Calculated properties

Pb5S2I6 (space group C2/m), sheet, 3 layers by DFT-HSE06 -> E_vac − E_CBM 3.80 eV
(100) CoLaN3 surface (space group P-1, No. 2), 4.0 Å thick by HISS+SOC -> calculated minimum direct band gap 2.245 eV
Bi2KRbO4 (space group C2, No. 5) by DFT-r2SCAN -> directionally averaged hole effective mass (harmonic mean) 1.416 m_e
Yb5Ag3 (space group Fmmm), neutral N interstitial, 32-atom cell by DFT-r2SCAN -> density of states N(E) averaged over approximately E_F ± 0.4 eV 0.507 states/eV per atom
(10-10) Au3Rh2Y3 surface (space group P-62m, No. 189), 12.3 Å thick by HISS -> work function 3.39 eV
BiAu, (10-10)-oriented film, thickness ~12 Å, Sb replacing the outermost Bi atoms by DFT-r2SCAN -> work function 4.46 eV
Cu3NiO6 (space group Cmmm, No. 65), chlorine replacing oxygen (Cl_O) (4-fold site), 1 of 18 replaced by DFT-r2SCAN -> lattice parameter a 7.358 Å, lattice constant b 9.570 Å, c-axis length 2.895 Å, average bond length at the dopant site (2 nearest neighbors) 2.161 Å, volumetric strain based on volume per atom 4.597 %
WNi3 (space group Pm-3m, No. 221) by DFT-r2SCAN -> calculated energy band gap 0.00 eV
(110) AgPd2Ca3 surface (space group P4/mmm, No. 123), 5.0 Å thick by r2SCAN+SOC -> work function 2.62 eV
(110) Ni3Co2 surface (space group I4/mmm, No. 139), 3.4 Å thick by DFT-PBEsol -> surface energy γ 2.74 J m-2
Sn2Cu2Mg2Sr (space group R-3m, No. 166) by DFT-r2SCAN -> E_form -0.34 eV per atom
In7P2As2Sb3 (space group R3m, No. 160), gallium replacing indium (Ga_In) (site 6 of 7), 3.57% Ga-doped by DFT-HSE06 -> calculated gap between the highest occupied and lowest unoccupied levels 0.000 eV
(11-20) GaZnAg2Sc4 surface (space group R-3m, No. 166), 7.1 Å thick by HISS -> density of states N(E) averaged over approximately E_F ± 0.2 eV 0.623 states/eV per atom
orthorhombic PtSi, bismuth replacing platinum (Bi_Pt), 1 of 16 replaced by DFT-r2SCAN -> lattice parameter a 5.844 Å, lattice constant b 3.655 Å, c-axis length 5.932 Å, average bond length at the dopant site (10 nearest neighbors) 2.947 Å, volumetric strain based on volume per atom 5.095 %
MgMoIr2 (space group P4/mmm), Fe substituting for Mo, 1 in 8 by DFT-r2SCAN -> density of states N(E) averaged over approximately E_F ± 0.4 eV 0.539 states/eV per atom, spin polarisation near the Fermi level -3.73 %, net spin magnetization integrated over the cell 2.551 μ_B, max. atomic spin moment m_s 3.046 μ_B
WPt5 (space group Cmmm), (100) surface, 5.8 Å film by DFT-PBEsol -> work function 5.40 eV